Computed values

tin(II) phosphite (SnHPO<sub>3</sub>) in P2<sub>1</sub>/c, monoclinic by the RPA on parting layers (on PBEsol's orbitals, with r²SCAN+rVV10's spacing and relaxation) -> exfoliation energy per unit area at the RPA level 14.4 meV/Å²
LiPH<sub>2</sub>S<sub>2</sub> in C2/m, monoclinic by the RPA on parting layers (on PBEsol's orbitals, with r²SCAN+D4's spacing and relaxation) -> exfoliation energy per unit area at the RPA level 11.1 meV/Å²
tin monosulfide (SnS) in Pmn2<sub>1</sub>, orthorhombic by the RPA on parting layers (on PBEsol's orbitals, with r²SCAN+rVV10's spacing and relaxation) -> exfoliation energy per unit area at the RPA level 28.5 meV/Å²
LaBiOSe2 in P4/nmm by the RPA on parting layers (on PBEsol's orbitals, with r²SCAN+rVV10's spacing and relaxation) -> exfoliation energy per unit area at the RPA level 34.8 meV/Å²
SnP<sub>2</sub>Se<sub>6</sub> in R3, rhombohedral by the RPA on parting layers (on PBEsol's orbitals, with r²SCAN+rVV10's spacing and relaxation) -> exfoliation energy per unit area at the RPA level 15.8 meV/Å²
LiBiBr<sub>4</sub> in C2/m, monoclinic by the RPA on parting layers (on PBEsol's orbitals, with r²SCAN+D4's spacing and relaxation) -> exfoliation energy per unit area at the RPA level 9.4 meV/Å²
1T-hafnium diselenide by the RPA on parting layers (on PBEsol's orbitals, with r²SCAN+rVV10's spacing and relaxation) -> exfoliation energy per unit area at the RPA level 17.5 meV/Å²